DFT results

We ran GW (G₀W₀@r2SCAN) on a neutral vacant O site (Vac(O)) (site 2 of 5) in CrPO5 (Cc, no. 9) (28-site supercell) (remark: doubtful) and found that its calculated largest energy gap near the Fermi level is 1.671 eV.
When an atomically thin sheet of Sn3S4Se2 (C2/m, no. 12) (1-layer) is calculated with rev-vdW-DF2, the EA is 5.45 eV.
We ran r2SCAN on a Li substitutional on Pb (Li(Pb)) (site 4 of 7) in Pb7S3SeTe3 (Cm, no. 8) (1 out of 21) and found that its lattice constant a is 7.546 angstrom, its unit-cell parameter b is 4.405 angstrom, its c-axis lattice parameter is 25.53 angstrom, its average bond length at the dopant site (6 nearest neighbors) is 3.080 angstrom and its relative change in volume per atom is -0.679 %.
We ran PET-OMat-S (machine-learned potential) on InAl3Ru4Mg8 (Imm2, no. 44) and found that its volume is 18.3 Å^3/atom.
When NbIr3 (Pm-3m) is calculated with OFR2, the DOS within ~0.4 eV of EF is 0.427 states/eV per atom.
When ScPd4Au5 (P-1) is calculated with MACE-MPA-0 (machine-learned potential) (remark: without LO-TO splitting), the highest optical phonon frequency at Γ is 198 cm^-1.
When VPO5 (P4/nmm, no. 129) is calculated with HSE06+BSE, the binding energy E_bind of the lowest momentum-direct exciton is 0.992 eV.
We ran rVV10 on HfZrH4S4 (C2/m) (remark: doubtful) and found that its electron effective mass m* is 0.61 mₑ.